Calculated properties

crystal & space group & case & theory & remark & result \\
\hline
gaseous SiHBr2I & - & name: dibromoiodosilane & ωB97M-V//ωB97X-D3(BJ) & - & weight of I-centered 5p orbitals in the vertical-ionization hole orbital 83 %; weight of Br-centered 4p orbitals in the vertical-ionization hole orbital 16 %; root-mean-square orbital radius r$_{rms}$ of the electron removed by vertical ionization 2.0 Å \\
amorphous mixed oxide of indium, gallium and zinc in the atomic proportions 4:2:3 & - & H atom (neighbours Zn at 1.66 Å (which has 4 O), In at 2.01 Å (4 O); nearest O at 2.61 and 2.62 Å) at interstitial H (charge -1; as H on metal; nearest metals Zn at 1.7 Å, In at 2.0 Å, Zn at 2.4 Å, Ga at 3.2 Å and In at 3.2 Å) & r2SCAN & such values missed their lab check, which had only other elements; a learned potential made the glass; usually not the lowest form at this charge & ²H quadrupolar coupling constant (C_Q) 0.058 MHz; η$_Q$ 0.11 \\
mixed-dimer (2×4) reconstruction of otherwise bare GaP(001) & - & reaction C2H5* → H* + C2H4(g) (β-hydride elimination; the group's β H atom goes to a surface P atom that is bonded to its site) at the two atoms of one dimer (Ga-C2H5 and bare P), 2.36 nm² surface cell & HSE06-D3(BJ)//r²SCAN+rVV10 & not checked against measurements & energy of reaction to the separated products 1.12 eV; reaction energy to the adsorbed products, before desorption 0.76 eV; desorption energy of the gaseous product 0.35 eV \\
tetragonal zirconia & - & Mg-for-Zr substitution & DD-RSH-CAM & - & nearest-neighbour distance d$_{NN}$ of Mg (neighbour: O), charge +2 1.99 Å; displacement of Mg from the lattice site in charge state +2 0.36 Å; nearest-neighbour distance d$_{NN}$ of Mg (neighbour: O), charge 0 1.99 Å; displacement of Mg from the lattice site in charge state 0 0.32 Å; nearest-neighbour distance d$_{NN}$ of Mg (neighbour: O), charge -2 2.06 Å; displacement of Mg from the lattice site in charge state -2 0.00 Å \\
monoclinic hafnium oxide & P2$_1$/c & Fe-for-Hf substitution, net spin moment: 4 μB for charge 0, 5 μB for charge -1 & r2SCAN & the spin is unsure; from an extrapolated curve; such values missed their lab check & energy released on relaxing charge state 0 from the equilibrium geometry of charge state -1 to its own 0.81 eV; S (q = 0, from the q = -1 geometry) 21 \\
reaction Ru(C6H6)(chd)* + O* → Ru(cyclo[CH2CHCHCHCHCH])(C6H6)* + OH* on Ru(10-15) & - & chd: 1,3-cyclohexadiene & RPBE//rev-vdW-DF2 & - & activation barrier with respect to the separately adsorbed reactants 1.65 eV \\
one Ta atom on free-standing monolayer h-BN with a single B vacancy whose 3 rim atoms are replaced by O & - & - & rev-vdW-DF2 on r²SCAN+rVV10 geometries & not checked against measurements; assumes that the spin changes freely & barrier to cross the sheet from its most stable binding site 1.87 eV \\
SiH$_3$CH$_3$ adsorbed on the Mo (110) facet & - & - & optB88-vdW//rev-vdW-DF2 & the same calculation in rev-vdW-DF2 missed its lab check; some starts fell apart, so it may be short-lived & E$_{ads}$ (negative if bound) -1.88 eV; ΔE$_{form}$ with CH$_4$, SiH$_4$ and H$_2$ gases as the energy reference -1.64 eV \\
the gas-phase dissociative ionization e⁻ + BCl2(dmae) → BCl2 + dmae⁺ (rearranged) + 2 e⁻ & - & dmae: 2-dimethylaminoethoxo & r²SCAN-D4//ωB97X-D3(BJ) & not checked against measurements & thermodynamic threshold energy at 0 K 10.98 eV \\
amorphous InGaZnO$_4$ with an amorphous Al$_2$O$_3$ overlayer & - & O atom (bonded to 1 Ga at 1.88 Å, 1 Zn at 1.91 Å, 1 Cu at 2.09 Å and 1 In at 2.27 Å; bonded to the added Cu; 3.4 Å into the amorphous InGaZnO4 from the interface) at Cu on Ga's site with added H (charge 0; spin moment 1 μB; 1.6 Å into the amorphous InGaZnO4 from the interface) in a stack & HSE06 & one small model of the interface & ground-state intrinsic atomic orbital (IAO) charge on the oxygen atom -1.01 e \\
4H-silicon carbide & P6$_3$mc & Na-for-Si substitution, 4H phase, k-type Si position, uncharged defect, 3 unpaired e⁻ & HSE06 & from a small supercell, whose images affect the defect strongly & sodium–carbon distance for the 3 closest carbon neighbors 2.18 Å; Na–C bond-stretching stiffness for each of the 3 C atoms closest to Na 5.7 eV/Å²; d(Na–C) for the 4th nearest C atom 2.21 Å; k$_{stretch}$(Na–C) for the 4th nearest C 4.9 eV/Å² \\
Ag(111) whose terrace holds 3.5 Cl atoms per nm² & - & etch step *AgCl + *Cl → AgCl2(g) (the Ag is an adatom, and takes Cl from the terrace), 1.15 nm² surface cell & r²SCAN+rVV10 & not checked against measurements; the product is barely a minimum & E$_a$,rev (from the adsorbed products) 0.03 eV \\
Ni vacancy on Ni/Si-terminated δ-Ni2Si(001) & - & unreconstructed surface, lowest-energy termination & r2SCAN & not checked against measurements; a lower path may exist; a lower form of the defect may exist; this ideal face wouldn't be stable in equilibrium & ν$_0$ across [010] from the Vineyard formula 850 THz; imaginary frequency of the transition state across [010] (absolute value) 3.5 THz \\
gaseous W(CO)(NH3) & - & name: ammine(carbonyl)tungsten & CCSD(T)//ωB97X-D3(BJ) & not checked against measurements & vertical ionisation energy (VIE) 5.81 eV; adiabatic ionisation potential (AIP) 5.77 eV; vertical electron affinity (VEA) 0.54 eV; adiabatic electron affinity E$_{ea}$ 0.75 eV; VDE (anion) 0.88 eV \\
gas-phase dissociative ionization e⁻ + VO(OMe) → VO⁺ + OCH3 + 2 e⁻ & - & - & CCSD(T)//ωB97X-D3(BJ) & not checked against measurements; some of this molecule's thresholds have a large triples correction & thermodynamic threshold energy at 0 K 11.38 eV \\
clean Ir(111) & - & reaction Hf(NMe2)4 → Hf(NMe2)3* + NMe2* (dissociative adsorption), 1.02 nm² surface cell & r²SCAN+rVV10 & not checked against measurements & precursor-state adsorption energy before reaction (negative = bound) -4.11 eV; reaction energy ΔE, separated reactants → product -3.57 eV; ΔE$_{rxn}$ from the separated reactants to the product, at the most favourable site found -3.97 eV \\